DFT results

Calculations on gaseous B(SiMe3)Cl2 (name: dichloro(trimethylsilyl)borane) with ωB97X-D3(BJ) yield a B-Si distance of 2.021 Å, a B-Cl distance (center to ligand) of 1.752 Å, a Cl-B-Cl angle of 117 degrees, a smallest Cl-B-Si angle of 120 degrees and a largest Cl-B-Si angle of 122 degrees. With ωB97X-D3(BJ), we obtain for the homogeneous gas-phase silylation step BBr3 + Si2H6 → BBr2SiH3 + SiH3Br a B-Si distance (new bond in the first product) of 2.01 Å, a B-Si Mayer bond order (new bond in the first product) of 0.97, a Hirshfeld charge on the B in the first product of 0.03 e, a Si-Br distance (new bond in the second product) of 2.21 Å, a Si-Br Mayer bond order (new bond in the second product) of 1.13 and a Hirshfeld charge on the Si in the second product of 0.31 e. With ωB97X-D3(BJ), we obtain for gaseous B(SiH3)2⁺ (singlet, cation of: bis(silyl)boron) a B-Si distance (center to ligand) of 2.030 Å and a Si-B-Si angle of 180 degrees. With ωB97X-D3(BJ), we obtain for gaseous B(SiMe3)Cl2⁻ (doublet, anion of: dichloro(trimethylsilyl)borane) a B-Si distance of 1.960 Å, a B-Cl distance (center to ligand) of 1.848 Å, a Cl-B-Cl angle of 113 degrees, a smallest Cl-B-Si angle of 118 degrees and a largest Cl-B-Si angle of 119 degrees. Calculations on the homogeneous gas-phase silylation step BCl3 + SiHCl3 → BCl2SiCl3 + HCl with ωB97X-D3(BJ) yield a B-Si distance (new bond in the first product) of 2.01 Å, a B-Si Mayer bond order (new bond in the first product) of 0.90, a Hirshfeld charge on the B in the first product of 0.06 e, a H-Cl distance (new bond in the second product) of 1.28 Å and a H-Cl Mayer bond order (new bond in the second product) of 0.99.